Formula	Space group	Method	Elastic shear modulus [GPa]	Elastic modulus (E) [GPa]
BaPd2Sn	Pmmn	r2SCAN+rVV10	19	50